Q: What does r²SCAN+rVV10 on rescaled r²SCAN geometries give for interstitial B (B_i) diffusion in dipalladium silicide [P-62m, #189] (remark: not checked against measurements)?
A: The migration energy for three-dimensional diffusion excluding zero-point energy is 1.34 eV and the 3D diffusion barrier with r2SCAN zero-point correction is 1.33 eV.

Task: estimate the PBEsol on rescaled r²SCAN geometries result for interstitial Br (Br_i) diffusion in tantalum(III) nitride [P-62m, #189] (at rest Br takes a site of N and pushes that atom out) (remark: not checked against measurements; the small cell strains the interstitial, raising its energy; the small cell strains the saddle, raising its energy; a lower path may have been missed).
Answer: migration energy for three-dimensional diffusion excluding zero-point energy 4.73 eV and 3D diffusion barrier with r2SCAN zero-point correction 4.72 eV

Task: estimate the DFT-r2SCAN result for S migration by the interstitial mechanism in Ru [P63/mmc] (remark: not checked against measurements; the small cell strains the interstitial, raising its energy; the small cell strains the saddle, raising its energy).
Answer: migration energy for three-dimensional diffusion excluding zero-point energy 1.08 eV and Em (3D diffusion, with ZPE) 1.07 eV

Q: What does PBEsol on rescaled r²SCAN geometries give for interstitial S (S_i) diffusion in tantalum heminitride [P-31m, #162] (at rest S takes a site of N and pushes that atom out) (remark: not checked against measurements; the lowest interstitial has a host atom off its site, which may take a high barrier to reach; in the undisturbed crystal it would dissolve less, bind to vacancies more strongly and perhaps move faster; reaching this path from the most stable site may cost more)?
A: The migration energy for three-dimensional diffusion excluding zero-point energy is 3.23 eV and the 3D diffusion barrier with r2SCAN zero-point correction is 3.21 eV.

Task: estimate the RPBE on rescaled r²SCAN geometries result for interstitial P (P_i) diffusion in zirconium(III) nitride [Fm-3m, #225] (at rest P takes a site of N and pushes that atom out) (remark: not checked against measurements; the small cell strains the saddle, raising its energy).
Answer: migration energy for three-dimensional diffusion excluding zero-point energy 2.68 eV and 3D diffusion barrier with r2SCAN zero-point correction 2.65 eV

Q: What does DFT-r2SCAN give for interstitial F (F_i) diffusion in Ti2AlC [P63/mmc, #194] (remark: not checked against measurements)?
A: The migration energy for three-dimensional diffusion excluding zero-point energy is 5.22 eV and the Em (3D diffusion, with ZPE) is 5.24 eV.

Q: What does r²SCAN+rVV10 on rescaled r²SCAN geometries give for interstitial P (P_i) diffusion in palladium [Fm-3m, #225] (remark: not checked against measurements; run without spin, though r2SCAN would give the crystal moments)?
A: The migration energy for three-dimensional diffusion excluding zero-point energy is 1.41 eV and the 3D diffusion barrier with r2SCAN zero-point correction is 1.38 eV.

Task: estimate the DFT-r2SCAN result for interstitial C (C_i) diffusion in titanium diboride [P6/mmm, #191] (remark: not checked against measurements; one hop wasn't confirmed by a DFT saddle, so a barrier may be higher; reaching this path from the most stable site may cost more).
Answer: migration energy for three-dimensional diffusion excluding zero-point energy 0.70 eV and Em (3D diffusion, with ZPE) 0.64 eV